| Formula | Symmetry | System | Functional | Remark | Result |
|---|---|---|---|---|---|
| Lu2CN2O2 | P6_3/mmc, No. 194 | - | r2SCAN | - | density 7.649 g/cm³; mean distance to the nearest neighbour 1.765 Å; lattice constant a 3.613 Å; lattice constant c 16.20 Å; mean distance from the Lu site to its 7 nearest neighbours 2.329 Å |
| B2NP | I-42d, No. 122 | - | PET-OMAD-S (machine-learned potential) | - | formation energy -0.52 eV/atom |
| ordered Mg0.75Zn0.25S | Cmmm, No. 65 | - | PET-OMat-S (machine-learned potential) | - | volume 17.6 Å³/atom |
| Y2LuAlO | P4/mmm | at 15 GPa | r2SCAN | without LO-TO splitting | highest zone-center phonon frequency 538 cm-1 |
| K2HSI | P2_1/m, No. 11 | - | TM | - | volume 30.2 Å³/atom |
| In3Te4 | R-3m, No. 166 | - | HSE06+D3(BJ) | - | density of states within about 0.2 eV of the Fermi level 0.174 states/eV per atom |
| CrGe2 | I4/mmm, No. 139 | on the lattice of CrSi2 | r²SCAN+SOC | - | density of states within about 0.2 eV of the Fermi level 0.108 states/eV per atom |
| SbS | P-3m1, No. 164 | +0.75% shear strain between [11-20] and [0001] | rVV10 | - | lowest optical phonon at the zone centre (negative if imaginary) 16.60 cm⁻¹ |
| Mo2CGe | R3m, No. 160 | - | r2SCAN | - | phonon-limited resistivity at 300 K 66.5 μΩ cm |
| ScFBrI | R3m, No. 160 | - | vdW-DF-C09 | - | shear modulus (Hill average) 18.89 GPa; Young's modulus (Hill average) 49.34 GPa; elastic constant C11 105.4 GPa; elastic constant C12 54.40 GPa; elastic constant C13 15.75 GPa |
| CsLi2Sb | Pmmn, No. 59 | - | r2SCAN | - | lattice constant a 4.816 Å; lattice constant b 7.548 Å; lattice constant c 7.052 Å; density 3.479 g/cm³; mean distance to the nearest neighbour 3.014 Å; mean distance from Sb to its 6 nearest neighbours 2.812 Å |
| B2 RhY | - | - | SCAN | doubtful | density of states within about 0.2 eV of the Fermi level 0.320 states/eV per atom; mean Fermi velocity 3.830 10⁵ m/s |